DFT (r2SCAN) gives LaTiNO2 [I212121] a calculated largest eigenvalue gap in the neighborhood of the Fermi level of 1.619 eV and a calculated energy gap between occupied and unoccupied states of 1.619 eV.
hybrid DFT (HSE06) predicts that MgCrP2O7 [C2] has a calculated largest eigenvalue gap in the neighborhood of the Fermi level of 4.141 eV, a calculated energy gap between occupied and unoccupied states of 4.141 eV and a maximum local spin moment of 3.406 Bohr magnetons.
hybrid DFT (HSE06) gives an In dopant on a Ge site (InGe) in GeSi5 [No. 3] (1/8 substitution) a calculated largest eigenvalue gap in the neighborhood of the Fermi level of 0.867 eV and a calculated energy gap between occupied and unoccupied states of 0.000 eV.
HSEsol gives a Sr dopant on a Ba site (SrBa) in BaPdNiO4 [No. 74] (1/4 substitution) a calculated largest eigenvalue gap in the neighborhood of the Fermi level of 1.990 eV, a calculated energy gap between occupied and unoccupied states of 1.990 eV, a total spin magnetic moment of the cell of 8 Bohr magnetons and a maximum local spin moment of 1.719 Bohr magnetons.